First-principles data

[HSE06+D3(BJ)-ATM] stannite Cu2GeHgS4, biaxially strained by +1.5% in the (001) plane (remark: doubtful): calculated widest band gap in the vicinity of the Fermi level = 0.858 eV, calculated electronic gap between occupied and empty levels = 0.858 eV [experiment: unstrained Cu2GeHgS4 (high-temperature orthorhombic, Pmn21): band gap 1.6 eV]